Calculated properties

We ran r2SCAN on Sn deposited on InAs(001) and found that its interfacial energy σ is 0.178 J/m². When TiGe2 on ZnTe(001) is calculated with r2SCAN, the interfacial energy σ is 0.981 J/m². When CoSi2 deposited on CdTe(001) is calculated with r2SCAN, the interfacial energy σ is 1.38 J/m². When Cd deposited on SiGe(110) is calculated with r2SCAN, the interfacial energy σ is 0.732 J/m².